Relaxed structures from a DFT study of these cases:
- solid Cu(C8H23Si3)(C11H20N2) (C8H23Si3 has SMILES CC[Si-]([Si](C)(C)C)[Si](C)(C)C, C11H20N2 has SMILES CC(C)(C)n1[c-][n+](C(C)(C)C)cc1); molecular crystal
- gaseous Cu(C8H23Si3)(C11H20N2) (C8H23Si3 has SMILES CC[Si-]([Si](C)(C)C)[Si](C)(C)C, C11H20N2 has SMILES CC(C)(C)n1[c-][n+](C(C)(C)C)cc1)

They can include metastable forms, forms that only their symmetry keeps from distorting, and reference structures, such as a clean host or a free molecule. Many lattices were held, and may come from another functional.

The crystal (Cu(C8H23Si3)(C11H20N2)), relaxed in rev-vdW-DF2 with the lattice free:
{"group": "P-1", "cell": {"a": 10.553, "b": 11.711, "c": 11.777, "alpha": 72.95, "beta": 68.9, "gamma": 74.2}, "sites": [["C", "2i", 0.0031, 0.3853, 0.6621], ["C", "2i", 0.0341, 0.1652, 0.8719], ["C", "2i", 0.0923, 0.704, 0.6051], ["C", "2i", 0.1382, 0.0806, 0.1785], ["C", "2i", 0.1464, 0.1373, 0.6009], ["C", "2i", 0.1667, 0.9878, 0.2934], ["C", "2i", 0.184, 0.54, 0.9814], ["C", "2i", 0.2685, 0.3577, 0.1708], ["C", "2i", 0.2845, 0.3744, 0.8608], ["C", "2i", 0.3061, 0.8595, 0.8438], ["C", "2i", 0.3124, 0.4456, 0.9371], ["C", "2i", 0.326, 0.5344, 0.4558], ["C", "2i", 0.3338, 0.2643, 0.2426], ["C", "2i", 0.3826, 0.758, 0.4989], ["C", "2i", 0.4347, 0.5103, 0.8599], ["C", "2i", 0.4391, 0.0014, 0.8581], ["C", "2i", 0.447, 0.898, 0.7993], ["C", "2i", 0.4598, 0.2657, 0.0402], ["C", "2i", 0.4932, 0.9388, 0.6573], ["Cu", "2i", 0.3938, 0.7744, 0.1059], ["H", "2i", 0.0139, 0.6626, 0.5982], ["H", "2i", 0.0204, 0.4151, 0.5608], ["H", "2i", 0.026, 0.0692, 0.9145], ["H", "2i", 0.0392, 0.7806, 0.0608], ["H", "2i", 0.0443, 0.7981, 0.6154], ["H", "2i", 0.0508, 0.0653, 0.1579], ["H", "2i", 0.0752, 0.9962, 0.3767], ["H", "2i", 0.087, 0.407, 0.6825], ["H", "2i", 0.0926, 0.4981, 0.0371], ["H", "2i", 0.0956, 0.5603, 0.2924], ["H", "2i", 0.1134, 0.175, 0.1904], ["H", "2i", 0.1183, 0.6534, 0.6916], ["H", "2i", 0.1275, 0.1601, 0.5099], ["H", "2i", 0.1393, 0.1752, 0.8605], ["H", "2i", 0.1606, 0.6045, 0.899], ["H", "2i", 0.161, 0.0375, 0.6325], ["H", "2i", 0.1732, 0.4211, 0.1988], ["H", "2i", 0.1988, 0.3256, 0.918], ["H", "2i", 0.2016, 0.5923, 0.0366], ["H", "2i", 0.2286, 0.0738, 0.0947], ["H", "2i", 0.2288, 0.9373, 0.8166], ["H", "2i", 0.2439, 0.1653, 0.5867], ["H", "2i", 0.2511, 0.0085, 0.3141], ["H", "2i", 0.2565, 0.4374, 0.7797], ["H", "2i", 0.2648, 0.4959, 0.4228], ["H", "2i", 0.2713, 0.8293, 0.9463], ["H", "2i", 0.305, 0.234, 0.3431], ["H", "2i", 0.3115, 0.7851, 0.8018], ["H", "2i", 0.3295, 0.4784, 0.5486], ["H", "2i", 0.3388, 0.8495, 0.5189], ["H", "2i", 0.3647, 0.0812, 0.8289], ["H", "2i", 0.3774, 0.3075, 0.8267], ["H", "2i", 0.4034, 0.9741, 0.9608], ["H", "2i", 0.4056, 0.0332, 0.3785], ["H", "2i", 0.4113, 0.6975, 0.581], ["H", "2i", 0.4125, 0.5732, 0.7763], ["H", "2i", 0.4172, 0.0179, 0.6304], ["H", "2i", 0.4325, 0.5246, 0.3922], ["H", "2i", 0.4521, 0.5631, 0.9146], ["H", "2i", 0.4597, 0.9716, 0.1709], ["H", "2i", 0.4699, 0.5555, 0.1708], ["H", "2i", 0.4785, 0.7639, 0.4198], ["H", "2i", 0.4977, 0.8674, 0.6118], ["N", "2i", 0.3464, 0.3577, 0.0479], ["N", "2i", 0.4498, 0.209, 0.1618], ["Si", "2i", 0.0033, 0.7828, 0.2833], ["Si", "2i", 0.2151, 0.8203, 0.2746], ["Si", "2i", 0.2524, 0.7, 0.4636]]}

A free molecule (19 C, 1 Cu, 43 H, 2 N and 3 Si atoms), relaxed in rev-vdW-DF2:
68
pbc="F F F"
H -0.635 3.599 -4.225
H -2.416 1.565 -4.654
H 1.466 4.271 -3.581
H 0.176 5.206 -2.757
H 1.827 5.187 -2.104
H 0.009 2.988 0.302
H -0.703 4.428 -0.486
H 0.975 4.482 0.134
H 1.826 1.656 -0.876
H 2.816 3.13 -1.068
H 2.389 2.148 -2.501
H -3.995 -1.485 -3.514
H -4.126 0.255 -3.843
H -2.832 -0.718 -4.616
H -2.725 0.034 -0.343
H -3.983 -1.021 -1.05
H -4.028 0.744 -1.342
H -0.914 -1.638 -3.198
H -2.13 -2.44 -2.157
H -0.902 -1.368 -1.429
H 3.226 0.999 2.29
H 2.727 2.184 3.516
H 2.015 2.228 1.885
H 0.947 -3.274 -0.617
H 1.051 -4.128 0.941
H 2.449 -4.118 -0.162
H 4.24 -1.772 -0.522
H 3.847 -0.165 0.142
H 2.845 -0.855 -1.155
H 2.797 -2.989 3.267
H 3.826 -1.566 2.994
H 4.195 -3.099 2.165
H -1.081 -3.64 4.559
H 0.296 -2.531 4.778
H 0.37 -3.804 3.539
H -1.37 -3.566 0.903
H -2.611 -2.294 0.826
H -2.747 -3.596 2.035
H -2.838 -0.123 3.01
H -1.835 -0.213 4.476
H -3.09 -1.444 4.184
H 0.408 1.191 3.563
H 1.608 -0.049 3.942
Cu -0.258 0.566 -0.13
C -0.877 2.753 -3.596
C -1.764 1.741 -3.809
C -0.788 1.377 -1.794
N -0.291 2.518 -2.363
N -1.697 0.911 -2.702
C 1.064 4.574 -2.602
C 0.223 3.846 -0.357
C 2.025 2.521 -1.531
C -3.413 -0.57 -3.693
C -3.365 -0.128 -1.226
C -1.552 -1.516 -2.308
C 2.36 1.555 2.687
C 0.758 3.367 -1.713
C -2.508 -0.329 -2.484
C 1.616 -3.508 0.228
C 3.409 -1.102 -0.24
C 3.374 -2.444 2.503
C -0.298 -3.075 4.026
C -2.035 -2.934 1.513
C -2.324 -0.817 3.695
C 1.241 0.606 3.132
Si 2.277 -1.926 1.044
Si -1.064 -1.885 2.76
Si 0.52 -0.496 1.71
